First-principles data

With PET-OMat-S (machine-learned potential), we obtain for LaB5P (P4mm) a ΔEf of -0.2 eV per atom.
With PW91, we obtain for monoclinic SnMg₂GeO₄ (Pm) (remark: doubtful: it includes the strain energy of another functional's geometry) a ΔEf of -1.8 eV per atom.